First-principles data

Compound & Symmetry & Method & Remark & Mixing enthalpy with respect to R3m CdSnAsSb and R3m CdPbAsSb [meV/atom] \\
\hline
Cd3SnPb2As3Sb3 & Cm, monoclinic & rev-vdW-DF2 & doubtful: it includes the strain energy of another functional's geometry & -0.784 \\
Cd3Sn2PbAs3Sb3 & Cm & vdW-DF3-opt1 & doubtful: it includes the strain energy of another functional's geometry & -0.647 \\